First-principles data

[PBEsol on HSE06+D3(BJ) geometries] h-BN on monolayer MoS2, mean line of the regular B atoms inside the h-BN in a stack (remark: one small model of the interface): σ of the initial-state B 1s core-level shifts over atoms = 0.00 eV